At the PET-OMAD-S (machine-learned potential) level, trigonal In5AlP3As3 (P3m1) shows a frequency of the lowest Γ-point optical mode (negative values denote imaginary frequencies) of 30.76 cm-1.